Calculated properties

At the PET-OMAD-S (machine-learned potential) level, Mg5AgSn4 [P4/mmm] shows a lowest optical phonon at the zone centre (negative if imaginary) of 19.30 cm⁻¹.